| Formula | Space group | Method | N(E_F) with SOC [per eV per atom] |
|---|---|---|---|
| PdMoZrHf | P4mm | r2SCAN meta-GGA | 0.63 |
| VTe₃ | P2₁/m | r2SCAN+rVV10 | 0.34 |